short-circuited Mo(110)/Hf0.5Zr0.5O2(001)/Mo(110) capacitor with a polar Pca2_1 film, 8 cation planes thick, ordered alloy, bcc Mo strained to fit the film, abrupt single-domain model, polarization counted from cubic fluorite, with 1/2 O added and 1/2 H added for each outermost cation at its top interface, polarized away from the top interface, at the interface that the polarization points away from / r2SCAN+rVV10 (remark: not checked against measurements) / interfacial Zr–Mo contact density (Zr in the film, Mo in the electrode): 10.1 per nm² / minimum Zr(film)–Mo(electrode) interatomic distance d_min: 3.15 Å / mean contact distance between the film's zirconium and the electrode's molybdenum atoms: 3.53 Å / interfacial Hf–Mo contact density (Hf in the film, Mo in the electrode): 10.1 per nm² / minimum Hf(film)–Mo(electrode) interatomic distance d_min: 3.16 Å / mean contact distance between the film's hafnium and the electrode's molybdenum atoms: 3.47 Å
N on O's site in amorphous In-Ga-Zn oxide (In:Ga:Zn = 3:1:1), at an O site originally bonded to Zn at 1.91 Å, Zn at 1.94 Å, In at 2.10 Å / HSE06 hybrid DFT (remark: a learned potential made the glass; not checked against measurements, and a related check on crystals missed; a single hole may be bound too weakly; one site in one model; may include the glass's own relaxation; includes a lasting rearrangement of the glass) / E_c − ε(+/0): 1.04 eV / ε(+/0) − E_v: 1.18 eV